When GaSbI (space group #164) (fixed GaBiI cell) is calculated with rev-vdW-DF2 (remark: doubtful), the D(E) averaged from about 0.2 eV below to about 0.2 eV above EF is 0.344 states/eV per atom.